Q: What does PBE give for the neutral Al vacancy (site 2 of 4) in TiTaAl₄ in Amm2, orthorhombic (supercell of 36 atoms)?
A: The density of states within about 0.4 eV of the Fermi level is 0.436 states/eV per atom.

Task: estimate the PBE result for Pb substituting for Y in YAgF4 in R-3m (1 in 4).
Answer: net spin moment of the cell 1 μB and largest spin moment on one atom 0.184 μB